DFT results

Pt$_2$Te$_2$SeS in #6 / PBEsol (remark: doubtful: it relaxed to a cell whose proportions differ from the given one's by over 8%) / calculated band gap: 0.00 eV
Au$_2$CdGeSe$_2$S$_2$ in #1 / HSE06 / calculated band gap: 2.37 eV